Task: estimate the DFT-r2SCAN result for SrAgAs [P6_3/mmc].
Answer: computed E_g 0.10 eV